Q: What does GGA-PBEsol give for AuCo2Sn4 (space group R-3m)?
A: The elastic constant C33 is 200.0 GPa, the elastic constant C44 is 59.83 GPa, the Poisson's ratio (Hill average) is 0.314, the longitudinal speed of sound in a polycrystal is 4.276 km/s, the transverse speed of sound in a polycrystal is 2.225 km/s and the elastic Debye temperature is 277.8 K.

Q: What does GGA-PBEsol give for AgAl2Au2Sr (space group P-3m1)?
A: The elastic constant C33 is 87.68 GPa, the elastic constant C44 is 30.40 GPa, the Poisson's ratio (Hill average) is 0.288, the longitudinal speed of sound in a polycrystal is 3.797 km/s, the transverse speed of sound in a polycrystal is 2.073 km/s and the elastic Debye temperature is 250.9 K.

Task: estimate the GGA-PBEsol result for Hf2InPd3 (space group P-3m1).
Answer: elastic constant C33 230.2 GPa, elastic constant C44 32.43 GPa, Poisson's ratio (Hill average) 0.380, longitudinal speed of sound in a polycrystal 4.113 km/s, transverse speed of sound in a polycrystal 1.808 km/s and elastic Debye temperature 233.8 K

Q: What does GGA-PBEsol give for La2MgP2 (space group P4/mbm)?
A: The elastic constant C33 is 149.2 GPa, the elastic constant C44 is 57.95 GPa, the Poisson's ratio (Hill average) is 0.236, the longitudinal speed of sound in a polycrystal is 5.113 km/s, the transverse speed of sound in a polycrystal is 3.006 km/s and the elastic Debye temperature is 347.0 K.

Q: What does r2SCAN meta-GGA give for Ti4PdZn (space group P4/mmm)?
A: The elastic constant C33 is 146.6 GPa, the elastic constant C44 is 94.69 GPa, the Poisson's ratio (Hill average) is 0.311, the longitudinal speed of sound in a polycrystal is 5.814 km/s, the transverse speed of sound in a polycrystal is 3.048 km/s and the elastic Debye temperature is 402.9 K.

Task: estimate the GGA-PBEsol result for Mg3Rh4V (space group R-3m).
Answer: elastic constant C33 275.6 GPa, elastic constant C44 70.48 GPa, Poisson's ratio (Hill average) 0.292, longitudinal speed of sound in a polycrystal 5.705 km/s, transverse speed of sound in a polycrystal 3.094 km/s and elastic Debye temperature 424.9 K

Task: estimate the GGA-PBEsol result for Au2MoPd2 (space group P-3m1).
Answer: elastic constant C33 287.6 GPa, elastic constant C44 35.13 GPa, Poisson's ratio (Hill average) 0.410, longitudinal speed of sound in a polycrystal 4.091 km/s, transverse speed of sound in a polycrystal 1.598 km/s and elastic Debye temperature 215.5 K

Task: estimate the GGA-PBEsol result for AgAu2Zn4 (space group R-3m).
Answer: elastic constant C33 148.2 GPa, elastic constant C44 15.29 GPa, Poisson's ratio (Hill average) 0.402, longitudinal speed of sound in a polycrystal 3.586 km/s, transverse speed of sound in a polycrystal 1.451 km/s and elastic Debye temperature 193.1 K

Task: estimate the GGA-PBEsol result for AuV6 (space group R-3).
Answer: elastic constant C33 283.8 GPa, elastic constant C44 54.86 GPa, Poisson's ratio (Hill average) 0.355, longitudinal speed of sound in a polycrystal 5.663 km/s, transverse speed of sound in a polycrystal 2.682 km/s and elastic Debye temperature 377.3 K

Q: What does GGA-PBEsol give for Mg3Y3Rh2Zn (space group P-62m)?
A: The elastic constant C33 is 100.5 GPa, the elastic constant C44 is 42.18 GPa, the Poisson's ratio (Hill average) is 0.329, the longitudinal speed of sound in a polycrystal is 4.608 km/s, the transverse speed of sound in a polycrystal is 2.329 km/s and the elastic Debye temperature is 283.8 K.

Q: What does GGA-PBEsol give for Cu3PdPt2 (space group P4/mmm)?
A: The elastic constant C33 is 224.5 GPa, the elastic constant C44 is 101.9 GPa, the Poisson's ratio (Hill average) is 0.363, the longitudinal speed of sound in a polycrystal is 4.535 km/s, the transverse speed of sound in a polycrystal is 2.106 km/s and the elastic Debye temperature is 298.8 K.

Task: estimate the GGA-PBEsol result for NiZn3Zr2 (space group P63/mmc).
Answer: elastic constant C33 257.2 GPa, elastic constant C44 83.86 GPa, Poisson's ratio (Hill average) 0.260, longitudinal speed of sound in a polycrystal 5.454 km/s, transverse speed of sound in a polycrystal 3.107 km/s and elastic Debye temperature 414.1 K

Q: What does GGA-PBEsol give for CGeHf3N (space group P-3m1)?
A: The elastic constant C33 is 315.1 GPa, the elastic constant C44 is 139.7 GPa and the Poisson's ratio (Hill average) is 0.249.

Q: What does GGA-PBEsol give for Rh4Sc4Y5 (space group I4/m)?
A: The elastic constant C33 is 98.71 GPa, the elastic constant C44 is 24.84 GPa, the Poisson's ratio (Hill average) is 0.405, the longitudinal speed of sound in a polycrystal is 4.118 km/s, the transverse speed of sound in a polycrystal is 1.643 km/s and the elastic Debye temperature is 197.8 K.

Task: estimate the GGA-PBEsol result for Sn2Si5C6Ge (space group R3m).
Answer: elastic constant C33 339.2 GPa, elastic constant C44 46.94 GPa, Poisson's ratio (Hill average) 0.297 and Vickers hardness (empirical estimate) 11.29 GPa

Q: What does r2SCAN meta-GGA give for C40 TaGe2 (space group P6422)?
A: The elastic constant C33 is 423.9 GPa, the elastic constant C44 is 111.6 GPa, the Poisson's ratio (Hill average) is 0.211, the longitudinal speed of sound in a polycrystal is 5.337 km/s, the transverse speed of sound in a polycrystal is 3.231 km/s and the elastic Debye temperature is 421.6 K.

Q: What does GGA-PBEsol give for AlB6Hf2 (space group P6/mmm)?
A: The elastic constant C33 is 386.6 GPa, the elastic constant C44 is 189.6 GPa, the Poisson's ratio (Hill average) is 0.182, the longitudinal speed of sound in a polycrystal is 7.493 km/s, the transverse speed of sound in a polycrystal is 4.670 km/s and the elastic Debye temperature is 728.1 K.

Task: estimate the GGA-PBEsol result for As2CuZr6 (space group P-62m).
Answer: elastic constant C33 196.2 GPa, elastic constant C44 81.18 GPa, Poisson's ratio (Hill average) 0.278, longitudinal speed of sound in a polycrystal 5.512 km/s, transverse speed of sound in a polycrystal 3.057 km/s and elastic Debye temperature 379.2 K

Q: What does HISS give for AlC6RuTa8 (space group P-6m2)?
A: The elastic constant C33 is 513.5 GPa, the elastic constant C44 is 170.0 GPa and the Poisson's ratio (Hill average) is 0.243.

Q: What does rVV10 give for SrTl2O2 (space group R-3m)?
A: The elastic constant C33 is 44.99 GPa, the elastic constant C44 is 16.86 GPa and the Poisson's ratio (Hill average) is 0.286.

Q: What does DFT-LDA give for MgHgSi2P4 (space group I-4)?
A: The elastic constant C33 is 111.9 GPa, the elastic constant C44 is 52.41 GPa, the Poisson's ratio (Hill average) is 0.307, the longitudinal speed of sound in a polycrystal is 5.837 km/s, the transverse speed of sound in a polycrystal is 3.082 km/s and the elastic Debye temperature is 375.6 K.

Task: estimate the GGA-PBEsol result for Al3Cu2Ta3 (space group P3m1).
Answer: elastic constant C33 276.8 GPa, elastic constant C44 47.22 GPa, Poisson's ratio (Hill average) 0.319, longitudinal speed of sound in a polycrystal 4.659 km/s, transverse speed of sound in a polycrystal 2.402 km/s and elastic Debye temperature 316.4 K

Task: estimate the GGA-PBEsol result for CdBeZnHgTe4 (space group I-4).
Answer: elastic constant C33 63.49 GPa, elastic constant C44 27.99 GPa, highest zone-centre vibration of the computed cell 438.7 cm⁻¹, energy of mixing from CdZn2HgTe4 and CdBe2HgTe4 in the I-4 structure 1.808 meV/atom, Poisson's ratio (Hill average) 0.309 and longitudinal speed of sound in a polycrystal 3.451 km/s

Task: estimate the GGA-PBEsol result for MoNi2Ti3 (space group P4/mmm).
Answer: elastic constant C33 261.8 GPa, elastic constant C44 42.37 GPa, Poisson's ratio (Hill average) 0.369, longitudinal speed of sound in a polycrystal 5.783 km/s, transverse speed of sound in a polycrystal 2.631 km/s and elastic Debye temperature 367.6 K

Q: What does r2SCAN meta-GGA give for HfTiAsP (space group P-3m1)?
A: The elastic constant C33 is 249.0 GPa, the elastic constant C44 is 129.4 GPa, the Poisson's ratio (Hill average) is 0.240, the longitudinal speed of sound in a polycrystal is 5.682 km/s, the transverse speed of sound in a polycrystal is 3.322 km/s and the elastic Debye temperature is 422.4 K.

Q: What does GGA-PBEsol give for CaSi3Zn4 (space group P4/mmm)?
A: The elastic constant C33 is 117.3 GPa, the elastic constant C44 is 44.52 GPa and the Poisson's ratio (Hill average) is 0.338.

Q: What does r2SCAN meta-GGA give for SrCa2Zn2Ga7 (space group R-3m)?
A: The elastic constant C33 is 110.6 GPa, the elastic constant C44 is 37.61 GPa, the highest zone-centre vibration of the computed cell is 217.4 cm⁻¹, the energy of mixing from SrCa2Zn9 and SrCa2Ga9 in the R-3m structure is -52.33 meV/atom, the Poisson's ratio (Hill average) is 0.249 and the longitudinal speed of sound in a polycrystal is 4.382 km/s.

Task: estimate the GGA-PBEsol result for SiTiZr (space group I4/mmm).
Answer: elastic constant C33 302.5 GPa, elastic constant C44 90.11 GPa and Poisson's ratio (Hill average) 0.288

Q: What does GGA-PBEsol give for CdGa2HfO6 (space group P-3m1)?
A: The elastic constant C33 is 274.6 GPa, the elastic constant C44 is 65.09 GPa, the Poisson's ratio (Hill average) is 0.355, the longitudinal speed of sound in a polycrystal is 5.818 km/s, the transverse speed of sound in a polycrystal is 2.760 km/s and the elastic Debye temperature is 407.0 K.

Task: estimate the GGA-PBEsol result for Ga3AlP2Sb2 (space group R3m).
Answer: elastic constant C33 134.2 GPa, elastic constant C44 32.55 GPa, Poisson's ratio (Hill average) 0.260, Vickers hardness (empirical estimate) 5.422 GPa, longitudinal speed of sound in a polycrystal 4.896 km/s and transverse speed of sound in a polycrystal 2.788 km/s

Task: estimate the GGA-PBEsol result for AtFRa (space group P4/nmm).
Answer: elastic constant C33 29.60 GPa, elastic constant C44 17.78 GPa, Poisson's ratio (Hill average) 0.290, longitudinal speed of sound in a polycrystal 2.455 km/s, transverse speed of sound in a polycrystal 1.335 km/s and elastic Debye temperature 140.6 K

Task: estimate the GGA-PBEsol result for C2PSV4 (space group P-6m2).
Answer: elastic constant C33 372.2 GPa, elastic constant C44 185.9 GPa, Poisson's ratio (Hill average) 0.245, longitudinal speed of sound in a polycrystal 8.711 km/s, transverse speed of sound in a polycrystal 5.061 km/s and elastic Debye temperature 755.6 K